Computed values

Calculations on nitrogen incorporated in place of oxygen in an amorphous InGaZnO4 network quenched at 270 kelvin per picosecond (at an O site originally bonded to Ga at 1.83 Å, Zn at 2.02 Å, In at 2.14 Å, In at 2.21 Å) with DD-PBE0 (remark: a learned potential made the glass; not checked against measurements, and a related check on crystals missed; a single hole may be bound too weakly; one site in one model) yield an effective correlation energy U of -0.02 eV.